r²SCAN run on Co2Pt3 (I4/mmm), (001)-oriented surface finished: work function φ = 5.17 eV
GGA-PBEsol run on Ti2WRe (Fm-3m), (221)-oriented surface finished: work function φ = 4.17 eV
r²SCAN run on RuSb2S (P2_1/c), (010)-oriented surface finished: work function φ = 4.49 eV
r²SCAN run on TiMo2 (P-3m1), (01-12)-oriented surface finished: work function φ = 4.03 eV
r²SCAN run on Fe3Pt (Fm-3m), (110)-oriented surface finished: work function φ = 4.88 eV
r²SCAN run on ZrBeSi (P6_3/mmc), (10-11)-oriented surface finished: work function φ = 3.68 eV
r²SCAN run on Mg2Ga4Sn (I4/mmm), (310)-oriented surface finished: work function φ = 3.98 eV
r²SCAN run on ZrAg2 (I4/mmm), (110)-oriented surface finished: work function φ = 4.42 eV
r²SCAN run on Cu3In7 (Im-3m), (110)-oriented surface finished: work function φ = 4.08 eV
r²SCAN run on Mn4FeGe3 (P-31m), (10-12)-oriented surface finished: work function φ = 4.39 eV
r²SCAN run on LiMnIr6 (Pmmm), (041)-oriented surface finished: work function φ = 5.02 eV
r²SCAN run on PbSc2O2 (I4/mmm), (102)-oriented surface finished: work function φ = 3.24 eV